First-principles data

With ωB97X-D3(BJ), we obtain for gaseous TiF2⁺ (doublet, cation of: titanium difluoride) a zero-point vibrational energy of 0.113 eV. With ωB97X-D3(BJ), we obtain for gaseous IrH⁻ (doublet, anion of: iridium monohydride) a zero-point vibrational energy of 0.140 eV and a harmonic frequency ωe of 2255 cm-1. With ωB97X-D3(BJ), we obtain for gaseous Ir(C2H4)2 (name: bis(ethylene)iridium) a zero-point vibrational energy of 2.926 eV. With ωB97X-D3(BJ), we obtain for gaseous AcOMe⁺ (doublet, cation of: methyl acetate) a zero-point vibrational energy of 2.410 eV. With ωB97X-D3(BJ), we obtain for gaseous VO(OMe)⁻ (quartet, anion of: methoxooxovanadium) a zero-point vibrational energy of 1.165 eV, a lowest harmonic vibrational frequency of 47 cm-1 and a highest harmonic vibrational frequency of 2969 cm-1. With ωB97X-D3(BJ), we obtain for gaseous [(Cu(iPr-amd))2]⁺ (doublet, cation of: (N,N'-diisopropylacetamidinato)copper dimer) a zero-point vibrational energy of 13.493 eV. Calculations on gaseous ScI (name: scandium monoiodide) with ωB97X-D3(BJ) (remark: a ground state's spin is unsure) yield a zero-point vibrational energy of 0.017 eV and a harmonic frequency ωe of 271 cm-1. With ωB97X-D3(BJ), we obtain for gaseous BaH (name: barium monohydride) a zero-point vibrational energy of 0.073 eV and a harmonic frequency ωe of 1175 cm-1. With ωB97X-D3(BJ), we obtain for gaseous InCl2(NMe3)⁺ (singlet, cation of: dichloro(trimethylamine)indium) a zero-point vibrational energy of 3.447 eV. Calculations on gaseous CF3C≡CH⁻ (doublet, anion of: 3,3,3-trifluoropropyne) with ωB97X-D3(BJ) (remark: the ion is at best metastable) yield a zero-point vibrational energy of 0.829 eV, a lowest harmonic vibrational frequency of 71 cm-1 and a highest harmonic vibrational frequency of 3051 cm-1. With ωB97X-D3(BJ), we obtain for gaseous ZrCl4(OMe2) (name: tetrachloro(dimethyl ether)zirconium) a zero-point vibrational energy of 2.397 eV. With ωB97X-D3(BJ), we obtain for gaseous PtOCl⁺ (triplet, cation of: chlorooxoplatinum) a zero-point vibrational energy of 0.093 eV. Calculations on gaseous GeH2(thf)⁻ (doublet, in loosely held pieces, anion of: dihydrido(tetrahydrofuran)germanium) with ωB97X-D3(BJ) yield a zero-point vibrational energy of 3.526 eV. Calculations on gaseous CoBr⁻ (quartet, anion of: cobalt monobromide) with ωB97X-D3(BJ) (remark: a ground state's spin is unsure) yield a zero-point vibrational energy of 0.013 eV and a harmonic frequency ωe of 205 cm-1. With ωB97X-D3(BJ), we obtain for gaseous AuS⁻ (singlet, anion of: gold monosulfide) a zero-point vibrational energy of 0.025 eV and a harmonic frequency ωe of 396 cm-1. Calculations on gaseous SiH2(PH3)⁺ (doublet, cation of: dihydrido(phosphine)silicon) with ωB97X-D3(BJ) yield a zero-point vibrational energy of 1.184 eV, a lowest harmonic vibrational frequency of 151 cm-1 and a highest harmonic vibrational frequency of 2570 cm-1.